First-principles data

| crystal | symmetry | case | method | defect formation enthalpy ΔHf [eV] |
|---|---|---|---|---|
| GaAs2O6 | P6_3 | Va_O⁰, under oxygen-rich conditions | DFT-r2SCAN | 2.4 |
| Mg6VMn3Fe5H30 | P1 | Va_Mn⁰, under manganese-rich conditions | DFT-r2SCAN | 1.0 |
| ZrAlCN | P3m1 | Va_N⁰, under nitrogen-rich conditions | DFT-r2SCAN | 3.8 |
| K3LaIr6O19 | R3 | neutral O vacancy, O-rich | DFT-r2SCAN | 0.0 |
| Li5Mn6O16 | R32 | Va_O⁰, under oxygen-rich conditions | DFT-r2SCAN | -0.2 |
| BiW2O6 | C2/c | neutral O vacancy, O-rich | DFT-r2SCAN | 4.2 |
| MgZr4N5 | I4/m | Va_N⁰, under nitrogen-rich conditions | DFT-r2SCAN | 4.1 |
| InAsO4 | I-4 | Va_O⁰, under oxygen-rich conditions | DFT-HSE06 | 2.3 |